Simulation summary

| Crystal | lab value | Method | Result |
|---|---|---|---|
| interface of GaSb0.6875P0.3125 with Al0.9375In0.0625P, (110) orientation, at the in-plane lattice constant of In0.0816Ga0.9184As | - | HSE06 + spin-orbit coupling | conduction band step from GaSb0.6875P0.3125 to Al0.9375In0.0625P -0.121 eV; valence band step from Al0.9375In0.0625P to GaSb0.6875P0.3125 1.61 eV; calculated bandgap of GaSb0.6875P0.3125 0.518 eV; calculated bandgap of Al0.9375In0.0625P 2.01 eV |
| interface of ZnTe with MgSe, (001) orientation, at the in-plane lattice constant of MgSe | - | HSE06 + spin-orbit coupling | conduction band step from ZnTe to MgSe -0.415 eV; valence band step from MgSe to ZnTe 1.92 eV; calculated bandgap of ZnTe 2.02 eV; calculated bandgap of MgSe 3.52 eV |
| interface of Ge with Si, (110) orientation, at the in-plane lattice constant of Ge | the interface of Si with Ge: conduction band offset 0.16 eV (in size, electron affinity difference from n-n heterojunction barriers, thermal activation energy), valence band offset 0.81 eV (Ge's edge is the higher, strained Ge on (001) Si) | HSE06 + spin-orbit coupling | conduction band step from Ge to Si -0.447 eV; valence band step from Si to Ge 0.576 eV; calculated bandgap of Ge 0.716 eV; calculated bandgap of Si 0.845 eV |
| CdSe/Cd0.3125Mg0.6875Se on Zn0.125Cd0.875Se(001) | - | HSE06 + spin-orbit coupling | conduction band step from CdSe to Cd0.3125Mg0.6875Se 0.824 eV; valence band step from Cd0.3125Mg0.6875Se to CdSe 0.453 eV; calculated bandgap of CdSe 1.37 eV; calculated bandgap of Cd0.3125Mg0.6875Se 2.65 eV |
| GaAs0.3125Sb0.6875/In0.5Al0.5As on In0.875Al0.125As(001) | - | HSE06 + spin-orbit coupling | conduction band step from GaAs0.3125Sb0.6875 to In0.5Al0.5As 0.00378 eV; valence band step from In0.5Al0.5As to GaAs0.3125Sb0.6875 0.668 eV; calculated bandgap of GaAs0.3125Sb0.6875 0.467 eV; calculated bandgap of In0.5Al0.5As 1.14 eV |
| interface of Cd0.625Zn0.375Se with MgSe0.5S0.5, (001) orientation, at the in-plane lattice constant of InP | - | HSE06 + spin-orbit coupling | conduction band step from Cd0.625Zn0.375Se to MgSe0.5S0.5 1.14 eV; valence band step from MgSe0.5S0.5 to Cd0.625Zn0.375Se 1.03 eV; calculated bandgap of Cd0.625Zn0.375Se 1.62 eV; calculated bandgap of MgSe0.5S0.5 3.79 eV |
| interface of CdSe with MgSe, (001) orientation, at the in-plane lattice constant of Zn0.125Cd0.875Se | - | HSE06 + spin-orbit coupling | conduction band step from CdSe to MgSe 1.28 eV; valence band step from MgSe to CdSe 0.763 eV; calculated bandgap of CdSe 1.37 eV; calculated bandgap of MgSe 3.42 eV |
| interface of Ga0.5625In0.4375As with Al0.5625In0.4375As, (001) orientation, at the in-plane lattice constant of In0.82Al0.18As | - | HSE06 + spin-orbit coupling | conduction band step from Ga0.5625In0.4375As to Al0.5625In0.4375As 0.602 eV; valence band step from Al0.5625In0.4375As to Ga0.5625In0.4375As 0.315 eV; calculated bandgap of Ga0.5625In0.4375As 0.358 eV; calculated bandgap of Al0.5625In0.4375As 1.27 eV |
| interface of In0.375Ga0.625As0.875Sb0.125 with In0.0625Al0.9375As0.625Sb0.375, (001) orientation, at the in-plane lattice constant of InP | - | HSE06 + spin-orbit coupling | conduction band step from In0.375Ga0.625As0.875Sb0.125 to In0.0625Al0.9375As0.625Sb0.375 0.800 eV; valence band step from In0.0625Al0.9375As0.625Sb0.375 to In0.375Ga0.625As0.875Sb0.125 0.251 eV; calculated bandgap of In0.375Ga0.625As0.875Sb0.125 0.502 eV; calculated bandgap of In0.0625Al0.9375As0.625Sb0.375 1.55 eV |
| interface of MgS with Zn0.0625Mg0.9375S0.6875Te0.3125, (001) orientation, at the in-plane lattice constant of GaAs | - | HSE06 + spin-orbit coupling | conduction band step from MgS to Zn0.0625Mg0.9375S0.6875Te0.3125 -0.136 eV; calculated bandgap of MgS 4.53 eV; calculated bandgap of Zn0.0625Mg0.9375S0.6875Te0.3125 2.53 eV |
| interface of Ga0.4375In0.5625As with Al0.3125In0.6875As, (001) orientation, at the in-plane lattice constant of In0.625Al0.375As | - | HSE06 + spin-orbit coupling | conduction band step from Ga0.4375In0.5625As to Al0.3125In0.6875As 0.295 eV; valence band step from Al0.3125In0.6875As to Ga0.4375In0.5625As 0.154 eV; calculated bandgap of Ga0.4375In0.5625As 0.540 eV; calculated bandgap of Al0.3125In0.6875As 0.990 eV |
| In0.5Ga0.5As/In0.1875Al0.75Ga0.0625As0.625Sb0.375 on InP(001) | - | HSE06 + spin-orbit coupling | conduction band step from In0.5Ga0.5As to In0.1875Al0.75Ga0.0625As0.625Sb0.375 0.962 eV; valence band step from In0.1875Al0.75Ga0.0625As0.625Sb0.375 to In0.5Ga0.5As -0.0448 eV; calculated bandgap of In0.5Ga0.5As 0.652 eV; calculated bandgap of In0.1875Al0.75Ga0.0625As0.625Sb0.375 1.57 eV |
| In0.0625Al0.4375Ga0.5N/AlN on AlN(0001) | - | HSE06 + spin-orbit coupling | conduction band step from In0.0625Al0.4375Ga0.5N to AlN 1.13 eV; calculated bandgap of In0.0625Al0.4375Ga0.5N 3.94 eV; calculated bandgap of AlN 5.64 eV |
| interface of Cd0.3125Hg0.6875Te with CdTe, (110) orientation, at the in-plane lattice constant of CdTe | - | HSE06 + spin-orbit coupling | conduction band step from Cd0.3125Hg0.6875Te to CdTe 0.825 eV; valence band step from CdTe to Cd0.3125Hg0.6875Te 0.335 eV; calculated bandgap of Cd0.3125Hg0.6875Te 0.107 eV; calculated bandgap of CdTe 1.27 eV |
| In0.5Ga0.5As/AlP on Al0.5Ga0.5As(110) | - | HSE06 + spin-orbit coupling | conduction band step from In0.5Ga0.5As to AlP 0.135 eV; valence band step from AlP to In0.5Ga0.5As 1.13 eV; calculated bandgap of In0.5Ga0.5As 0.779 eV; calculated bandgap of AlP 2.04 eV |
| Al0.25Ga0.75As/GaAs0.875Sb0.125 on GaAs(001) | - | HSE06 + spin-orbit coupling | conduction band step from Al0.25Ga0.75As to GaAs0.875Sb0.125 -0.205 eV; valence band step from GaAs0.875Sb0.125 to Al0.25Ga0.75As -0.362 eV; calculated bandgap of Al0.25Ga0.75As 1.62 eV; calculated bandgap of GaAs0.875Sb0.125 1.06 eV |